Calculated properties

Crystal & Symmetry & Case & Method & Remark & Result \\
\hline
amorphous ternary oxide containing indium and zinc in a mole ratio of 1 to 5 & - & O atom (bonded to 4 Zn; 3.06 Å from the defect) at an O vacancy with one H 4.0 Å away (charge -1; as H on metal; the missing O was bonded to 4 Zn; the metals nearest to the vacant site are In at 1.9 Å, Zn at 2.0 Å, Zn at 2.0 Å, Zn at 2.0 Å and In at 3.2 Å) & HSE06 on r2SCAN geometries & such values missed their lab check; a learned potential made the glass; it may ionize in a larger cell; metals trap two of the electrons, and in HSE06 such forms are almost never as stable as charge +1 & ¹⁷O quadrupolar coupling constant C_Q -2.98 MHz \\
the reaction Ir(Me-amd)(CO)2* + O* → Ir(Me-amd)(CO)* + CO2* on Ir(111) precovered with 7.4 O per nm² & - & 1.61 nm² cell, Me-amd: N,N'-dimethylacetamidinate & harmonic transition-state theory on RPBE//rev-vdW-DF2 & the barrier may be too high, as the path starts above the reactants' lowest state; the barrier may be too low, as DFT didn't follow the whole path; DFT didn't follow the whole path; may be too fast, as any rise to the separated fragments isn't counted & log10 k$_{fwd}$ (s⁻¹ per site, unit coverages) at 200 °C -1.2; log10 k$_{fwd}$ (s⁻¹ per site, unit coverages) at 300 °C 1.6; log10 k$_{fwd}$ (s⁻¹ per site, unit coverages) at 400 °C 3.5 \\
o-HfO$_2$ & No. 29 & F-Ti pair (F$_{O}$–Ti$_{Hf}$), charge 0, spin 1/2, on the O site with 3 Hf at a mean 2.10 Å, about C1 symmetry & HSE & the electron may be partly the host's own & net unpaired spin on all fluorine atoms combined 0.01 electrons; net unpaired spin on all hafnium atoms combined 0.01 electrons; net unpaired spin on all oxygen atoms combined 0.06 electrons; net unpaired spin on all titanium atoms combined 0.91 electrons \\
OOH on CO/Ru(0001) at a precoverage of 9.8 CO/nm² & - & 1.02 nm² cell & rev-vdW-DF2 & an adsorbed state may be short-lived & net QTAIM charge on the adsorbate -0.45 e; adsorbate-induced work function change -0.22 eV; largest harmonic frequency of the adsorbed species 3368 cm^-1 \\